Computed values

With HSE06-D3(BJ)//r²SCAN+rVV10, we obtain for SiH3(NSi2H6) adsorbed on amorphous SiO2 film surface with an areal OH density of 4.1/nm² (1.45 nm² supercell) (remark: not checked against measurements; one patch of a glass that a learned potential made; the slab has a lower form) a non-dissociative adsorption energy (negative if bound) of -0.92 eV.